First-principles data

## O_N in an MIM capacitor (orthorhombic Hf₀.₅Zr₀.₅O₂ insulator, TiN(111) electrodes), at a depth of 1.2 Å into the electrode from interface 1, bonded to 6 Ti, 6.3×10¹³ cm⁻²
PBEsol results
remark: one site in one model; not checked against measurements
E_form (EF = electrode Fermi level, μ referenced to molecular O₂ and N₂): -1.17 eV